Computed values

We ran r2SCAN+rVV10 on Ag2FeI4 (#121) and found that its ΔEf is -0.3 eV per atom.

When MnO4Tc (#2) is calculated with r2SCAN+U, the ΔEf is -1.8 eV per atom.

When NaSe4Ti2V (#164) is calculated with r2SCAN+rVV10, the ΔEf is -1.3 eV per atom.

We ran r2SCAN meta-GGA on GeMgO6Y2 (#26) and found that its ΔEf is -3.1 eV per atom.